DFT results

compound, system, theory, remark, result
"MIM structure with a monoclinic ZrO2(010) dielectric, TiN(001) electrodes and 5.5 × 10¹⁴ cm⁻² of excess O", Ti atom (bonded to 1 O at 1.98 Å and 5 N at 2.03 to 2.18 Å; 2.9 Å from the defect's centre; in the electrode's outer plane) at N on O's site (0.7 Å outside the electrode's outer plane) in a stack, LAK ΔSCF on r2SCAN geometries, atoms' shifts narrowly missed their lab check; one small model of the interface; includes a wider rearrangement of the stack; atoms move off their sites, ΔE_B(Ti 2p) relative to the same atom in the defect-free system -0.56 eV
o-Hf0.5Zr0.5O2 layer with TiN(111) contacts on both sides and a surplus of 5.6 O atoms per nm², "Ti atom (bonded to 3 N at 2.01 to 2.09 Å, 2 O at 2.11 to 2.36 Å and 1 F at 2.56 Å; bonded to the added F; in the electrode's outer plane that the polarization points towards) at interstitial F (2.4 Å into the orthorhombic Hf0.5Zr0.5O2 from the electrode's outer plane that the polarization points towards) in a stack", LAK ΔSCF on r2SCAN geometries, atoms' shifts narrowly missed their lab check; one small model of the interface; the oxide has a head-to-head domain wall, ΔE_B(Ti 2p) relative to the same atom in the defect-free system -0.06 eV
zircon-type HfO4Si, "silicon-site phosphorus neighboring hafnium-site titanium (P(Si)–Ti(Hf)), charge +1, atom: Ti with 8 O at 2.01 to 2.43 Å, part of the defect", r2SCAN ΔSCF, "such values missed their lab check, which had only other elements", Ti 2p core-level binding energy shift relative to substitutional Ti on the Hf site in charge state 0 0.43 eV; Ti 2p initial-state CLS vs. Ti_Hf (q = 0) 0.41 eV; final-state component of the Ti 2p CLS (vs. Ti_Hf with q = 0) 0.02 eV
amorphous HfO2 and amorphous SiO2 between TiN(001) electrodes with 1.7 more O per nm², Ti atom (bonded to 5 N at 1.99 to 2.16 Å and 1 F at 2.25 Å; bonded to the added F; in the electrode's outer plane against the amorphous HfO2) at F on O's site (2.1 Å into the amorphous HfO2 from the electrode's outer plane) in a stack, PBEsol ΔSCF on r2SCAN geometries, "atoms' shifts narrowly missed their lab check; one small model of the interface; the stack has a lower, rebuilt form", ΔE_B(Ti 2p) relative to the same atom in the defect-free system -0.23 eV; ΔE_B^initial(Ti 2p) vs. the same atom without the defect -0.25 eV; final-state component of the Ti 2p CLS vs. the same atom in the defect-free cell 0.02 eV